Computed values

CuZn2MnS4 (I-42m, #121) was studied in r2SCAN meta-GGA, where its reflectance (450 nm) equals 19 %, its reflectance (550 nm) equals 14 %, its reflectance (633 nm) equals 11 % and its reflectance (650 nm) equals 11 %.
La3PtSn3 (C2/m, #12) was studied in r2SCAN meta-GGA, where its states at Fermi level with spin-orbit coupling equals 0.53 per eV per atom.